DFT results

TaNbPd (P4/mbm), 1 + 1 superlattice | TM (remark: doubtful) | optical extinction coefficient at a wavelength of 589 nm: 3.939